Simulation summary

We ran r²SCAN on an ordered alloy with Be substituting for 1 of 8 In atoms in InP (F-43m, no. 216) (neutral In7BeP8 cell of symmetry F-43m) (remark: good to about 1 Å³) and found that its volume difference from the pure host crystal per beryllium atom is -24.1 Å^3.